DFT results

Compound, Symmetry, System, Method, Remark, Mean transverse normal strain [%]
SrIn2SbP, P6_3mc, +1% strain applied along the [0001] axis, PBE, -, -0.241
Si2CGe, P-4m2, +1% strain applied along the [110] axis, r2SCAN, -, -0.245
Ni4AgZn5, P4/mmm, -1.5% strain applied along the [110] axis, PBE, -, 0.595
Hf3V2S2Se8, P3m1, +0.8% strain applied along the [1-100] axis, PBE+D3(BJ), -, -0.180
Nb3AlC2, P63/mmc, -1.5% uniaxial strain along [0001], PBEsol, -, 0.401
Cu2H2OS, Pm, -1.6% uniaxial strain along [010], PBE, -, 0.757
V3Sb2Se3, P-62m, +1.2% strain applied along the [0001] axis, PBEsol, -, -0.263
Ge3Si, P-6m2, +2% uniaxial strain along [0001], r2SCAN, -, -0.205
ScAlN2, P3m1, +2.4% uniaxial strain along [11-20], PBE, -, -0.882
2H-tungsten diselenide, -, +1% strain applied along the [1-100] axis, PBE+D3(BJ), -, -0.162
NaLiTa2O6, R3, -1.5% strain applied along the [1-100] axis, PBEsol, -, 0.322
In2GaAsSb2, P3m1, -1% strain applied along the [1-100] axis, PBE, -, 0.289
cadmium sulphide (CdS), P6_3mc, -0.75% strain applied along the [0001] axis, PBEsol, -, 0.238
LaH2F, P6/mmm, -2% strain applied along the [11-20] axis, PBEsol, -, 0.339
SnSi5C6, P3m1, +2% strain applied along the [0001] axis, PBE, -, -0.191
Cs4Au6S5, P31m, -1.5% strain applied along the [11-20] axis, PBEsol, -, 0.666
W4Se5Te3, P3m1, -0.5% uniaxial strain along [1-100], PBE+D3(BJ), -, 0.088
tetradymite-type Sb2SeTe2, -, +3.6% strain applied along the [0001] axis, PBE+D3(BJ), -, -0.739
BaYMn2O5, P4/mmm, +2.4% uniaxial strain along [001], PBEsol, not the ground state, -0.302
LaYAl2O6, R32, +2% uniaxial strain along [0001], r2SCAN, -, -0.343
2H-aluminum nitride, -, -2.25% strain applied along the [11-20] axis, PBE, -, 0.528
tetragonal zircon BiVO4, I41/amd, -2.4% uniaxial strain along [110], PBE, -, 0.999
Cd6S3Se2Te, P31m, -3% strain applied along the [1-100] axis, PBE, -, 0.997
scandium aluminate (ScAlO3), R32, -2% strain applied along the [0001] axis, PBEsol, -, 0.491